A neutral Ca vacancy in CaCuZnAl (space group R3m) (32-atom cell) was studied in HISS, where its density of states N(E) averaged over approximately EF ± 0.4 eV equals 0.296 states/eV per atom.
Ta2Nb5V5 (space group P2/m) was studied in DFT-PBEsol, where its density of states N(E) averaged over approximately EF ± 0.4 eV equals 1.492 states/eV per atom.
Within DFT-PBEsol, As substituting for N in Zr4BN2 (space group P21/m) (1 in 8) (remark: doubtful: it relaxed to a cell whose proportions differ from the given one's by over 8%) is found to have a density of states N(E) averaged over approximately EF ± 0.4 eV of 0.453 states/eV per atom.
Within DFT-PBEsol, ZrNiGe (space group Pnma) is found to have a density of states N(E) averaged over approximately EF ± 0.4 eV of 0.482 states/eV per atom.
Sn2Pt3S2Se8 (space group P3m1) was studied in OFR2, where its density of states N(E) averaged over approximately EF ± 0.4 eV equals 0.138 states/eV per atom.
Within DFT-PBEsol, Pd12In3Sn (space group P4/mmm, tetragonal) is found to have a density of states N(E) averaged over approximately EF ± 0.4 eV of 0.718 states/eV per atom.
Within DFT-r2SCAN, a neutral Al vacancy in NbAlC (space group P4/nmm) (48-atom cell) is found to have a density of states N(E) averaged over approximately EF ± 0.4 eV of 0.424 states/eV per atom.
epsilon-TaN (space group P-62m, hexagonal) was studied in r2SCAN+rVV10+SOC, where its density of states N(E) averaged over approximately EF ± 0.4 eV equals 0.100 states/eV per atom.